[DFT-r2SCAN] amorphous Ga-Zn oxide (Ga:Zn = 1:2), O atom (bonded to 1 Ga and 3 Zn; 2.84 Å from the defect) at an O vacancy holding one H (charge +1; as H on metal; the missing O was bonded to 1 Ga and 2 Zn; nearest metals Ga at 1.8 Å, Zn at 1.9 Å, Zn at 2.4 Å, Zn at 3.3 Å and Zn at 3.4 Å) (remark: such values missed their lab check; a learned potential made the glass): C_Q(¹⁷O) = -2.48 MHz, asymmetry ηQ of the quadrupole coupling tensor = 0.58
[DFT-r2SCAN] amorphous In-Zn-O with In:Zn = 5:1, O atom (bonded to 4 In; 3.26 Å from the defect) at an O vacancy (charge 0; the missing O was bonded to 3 In; nearest metals In at 2.3 Å, In at 2.3 Å, In at 2.4 Å, In at 2.8 Å and In at 3.2 Å) (remark: such values missed their lab check; a learned potential made the glass): C_Q(¹⁷O) = 1.85 MHz, asymmetry ηQ of the quadrupole coupling tensor = 0.60
[r²SCAN+rVV10//rev-vdW-DF2] decomposition of surface-bound IrF₆ to surface-bound IrF₅ and F on Ir(211) with 7.3 coadsorbed O atoms per nm², supercell area of 1.09 nm² (remark: the same calculation in rev-vdW-DF2 missed its lab check on clean surfaces' barriers; the layer rearranges into a higher form than its reference, and a lower one may exist; it binds differently on the clean surface): transition-state energy relative to that on the clean surface, both referenced to the gas phase = 2.14 eV
[PBEsol on HSE06 geometries] monoclinic ZrO2 in P21/c, Hf on Zr's site next to interstitial O, charge +1, spin 1/2, about C1 symmetry, nucleus: Zr with 7 O at 2.07 to 2.27 Å, 3.23 Å from the atom with the most spin (remark: this charge is never the stable one; the isotropic part is numerically unsure by about 3 MHz; the isotropic part lacks core polarization): a_iso(⁹¹Zr) = 3.31 MHz